## SnAu (P6$_{3}$/mmc, hexagonal), NiAs-type, (0001)[2-1-10] shear, other stress components relaxed
RPBE results
remark: the same calculation in r2SCAN missed its lab check; in r2SCAN an instability sets in before the peak
ideal shear strength τ$_{max}$ (first peak of true stress vs. strain): 2.98 GPa

## GaAs (F-43m, cubic), ordered substitutional alloy with Cd occupying 1/8 of the Ga sites, electrically neutral F-43m cell of Ga$_{7}$CdAs$_{8}$, shear loading along [11-2] on (111), fully relaxed apart from the imposed shear
HSE06 on r2SCAN geometries results
remark: not checked against measurements; a rough estimate, from a coarse k-mesh; earlier instabilities weren't tested
theoretical shear strength estimated at the r2SCAN peak-stress strain: 6.11 GPa

## WC (P-6m2, hexagonal), isostructural with WC, [1-100] shear on (0001), isotropic pressure held at 4 GPa, remaining stresses relaxed, stress and strain in excess of their hydrostatic values
RPBE results
remark: not checked against measurements
ideal shear strength τ$_{max}$ (first peak of true stress vs. strain): 34.4 GPa
engineering shear strain γ at the ideal shear strength: 15.6 %

## InP (P6$_{3}$mc, hexagonal), wurtzite-type, sheared along [2-1-10] on (0001) with the remaining stresses relaxed to zero
r2SCAN meta-GGA results
remark: this method missed its lab check
ideal shear strength τ$_{max}$ (first peak of true stress vs. strain): 5.64 GPa
theoretical strength as a fraction of the shear modulus (τ$_{th}$/μ): 0.200

## AlN (P63mc), ordered alloy with B on 1 of 8 Al sites, wurtzite structure, neutral Al7BN8 cell of symmetry P3m1, in shear on (10-10) along [-12-10], other stresses relaxed
r2SCAN meta-GGA results
remark: not checked against measurements; the structure may change to another form before the highest stress; earlier instabilities weren't tested; the guest probably rearranges at a first, lower peak
ideal shear strength (a later, higher peak of the true stress): 16.2 GPa

## Rh (Fm-3m, cubic), under (001)[110] shear, all other stress components relaxed
RPBE results
remark: the same calculation in r2SCAN missed its lab check; in r2SCAN an instability sets in before the peak
ideal shear strength τ$_{max}$ (first peak of true stress vs. strain): 20.8 GPa

## ZrN (Fm-3m, cubic), under (110)[1-10] shear, all other stress components relaxed
DFT (PBEsol) results
remark: the same calculation in r2SCAN missed its lab check; in r2SCAN an instability sets in before the peak
ideal shear strength τ$_{max}$ (first peak of true stress vs. strain): 27.9 GPa

## Al$_{3}$Nb (I4/mmm, tetragonal), D0₂₂, (001)[110] shear, other stress components relaxed
RPBE results
remark: the same calculation in r2SCAN missed its lab check; in r2SCAN an instability sets in before the peak
ideal shear strength τ$_{max}$ (first peak of true stress vs. strain): 15.9 GPa

## ZnS (P63mc), wurtzite structure, in shear on (0001) along [1-100], other stresses relaxed
RPBE results
remark: the same calculation in r2SCAN missed its lab check
ideal shear strength τ$_{max}$ (first peak of true stress vs. strain): 5.50 GPa

## GaSb (F-43m, cubic), relaxed shear on the (111) plane in the [11-2] direction at a fixed hydrostatic pressure of −2 GPa, stress and strain measured from equilibrium at that pressure
RPBE results
remark: not checked against measurements
ideal shear strength τ$_{max}$ (first peak of true stress vs. strain): 3.58 GPa
engineering shear strain γ at the ideal shear strength: 35 %

## RuSi (Pm-3m), in shear on (110) along [001], other stresses relaxed
RPBE results
remark: the same calculation in r2SCAN missed its lab check; in r2SCAN an instability sets in before the peak
ideal shear strength τ$_{max}$ (first peak of true stress vs. strain): 14.4 GPa

## CoSi (P213), B20 structure, in shear on (001) along [100], other stresses relaxed
r2SCAN meta-GGA results
remark: this method missed its lab check
ideal shear strength τ$_{max}$ (first peak of true stress vs. strain): 18.8 GPa
theoretical strength as a fraction of the shear modulus (τ$_{th}$/μ): 0.139

## BAs (F-43m), in shear on (110) along [1-10], other stresses relaxed
r2SCAN meta-GGA results
remark: this method missed its lab check; another distortion may set in much earlier
ideal shear strength τ$_{max}$ (first peak of true stress vs. strain): 25.6 GPa
theoretical strength as a fraction of the shear modulus (τ$_{th}$/μ): 0.231

## Ru (Fm-3m), under a constant hydrostatic tension of 2 GPa, in shear on (111) along [11-2], other stresses relaxed, stress and strain counted from the hydrostatic state
RPBE results
remark: not checked against measurements; in r2SCAN an instability sets in before the peak
ideal shear strength τ$_{max}$ (first peak of true stress vs. strain): 20.9 GPa
engineering shear strain γ at the ideal shear strength: 21 %

## Ti$_{5}$Si$_{3}$ (P6$_{3}$/mcm, hexagonal), Mn$_{5}$Si$_{3}$-type, (01-10)[2-1-10] shear, other stress components relaxed
RPBE results
remark: the same calculation in r2SCAN missed its lab check
ideal shear strength τ$_{max}$ (first peak of true stress vs. strain): 19.5 GPa